Simulation summary

At the r²SCAN level, S diffusion within the Σ5 symmetric tilt grain boundary with (210) boundary plane and [001] tilt axis in fcc Cu (remark: this method missed its lab check) shows a migration barrier of the pair of substitutional S and a vacancy on Cu sites (along [001]) of 0.48 eV, a migration barrier of the pair of substitutional S and a vacancy on Cu sites (along [1-20]) of 0.94 eV, a migration barrier of the S interstitial or interstitialcy (along [001]) of 0.47 eV and a migration barrier of the S interstitial or interstitialcy (along [1-20]) of 0.91 eV.
According to ωB97M-V//ωB97X-D3(BJ), the gas-phase dissociation SeH(NMe2)⁺ → SeH + NMe2⁺ (remark: not checked against measurements; a ground state's spin is unsure; the ion is taken intact, though it has a lower isomer) has a dissociation energy at 0 K of 3.09 eV.
According to r2SCAN ΔSCF on HSE06 geometries, an O atom (bonded to 3 Hf at 2.05 to 2.14 Å; 3.8 Å from the defect's centre; 4.1 Å into the amorphous HfO2 from the interface) at interstitial H (charge -1; 4.2 Å into the amorphous HfO2 from the interface) in a stack of non-crystalline HfO₂ layer over a non-crystalline Al₂O₃ underlayer (remark: atoms' shifts narrowly missed their lab check; one small model of the interface; includes a wider rearrangement of the stack) has a core-level O 1s binding-energy shift (relative to the mean line inside the amorphous HfO2 without the defect) of -0.46 eV.
At the a collision-limit estimate on r2SCAN-D4//PBE0-D3(BJ) level, the gas-phase reaction Y(C5Me5)3 → Y(C5Me5)2 + C5Me5 (remark: not checked against measurements) shows a log10 of an upper bound on the high-pressure rate constant in s⁻¹ (200 °C) of 2.3, a log10 of an upper bound on the high-pressure rate constant in s⁻¹ (300 °C) of 6.0 and a log10 of an upper bound on the high-pressure rate constant in s⁻¹ (400 °C) of 8.6.